First-principles data

We ran r2SCAN+rVV10 on monoclinic (P21/c) Hf0.5Zr0.5O2 with Mg on 6.25% of the cation sites and Nb on 12.5% of the cation sites (stress-free, one quasi-random Hf13Zr13Nb4Mg2O64 cell) (remark: not checked against measurements) and found that its pseudocubic short-axis length is 5.078 Å, its intermediate pseudocubic lattice constant is 5.181 Å and its longest cell edge in the pseudocubic setting is 5.255 Å. We ran binary-encounter-Bethe (BEB) theory on G0W0 levels//ωB97X-D3(BJ) on gaseous MnMe(CO)2 (name: dicarbonyl(methyl)manganese) (remark: not checked against measurements) and found that its total electron-impact ionization cross section at 8 eV is 0.143 Å², its total electron-impact ionization cross section at 10 eV is 0.578 Å², its total electron-impact ionization cross section at 12 eV is 1.19 Å², its total electron-impact ionization cross section at 15 eV is 2.40 Å², its total electron-impact ionization cross section at 20 eV is 4.93 Å² and its total electron-impact ionization cross section at 30 eV is 9.04 Å². When a nearest-neighbor N_O–Zr_Hf pair in monoclinic HfO₂ (No. 14) (charge 0, spin 1/2, on the O site with 3 Hf at a mean 2.08 Å, about C1 symmetry, nucleus: Hf with 6 O at 2.06 to 2.26 Å and 1 N at 2.11 Å, 2.11 Å from the atom with the most spin) is calculated with PBEsol on HSE06 geometries (remark: this charge is never the stable one; the isotropic part lacks core polarization), the isotropic component of the ¹⁷⁷Hf hyperfine tensor is -18.6 MHz and the axial part (A∥ − A_iso)/2 of the ¹⁷⁷Hf hyperfine tensor is 1.44 MHz. When a Pb_Sb center in tellurantimony (Sb₂Te₃) is calculated with DD-RSH-CAM, the shortest Pb–Te separation, defect charge -1 is 3.14 Å and the Pb displacement from the ideal lattice site, charge state -1 is 0.07 Å.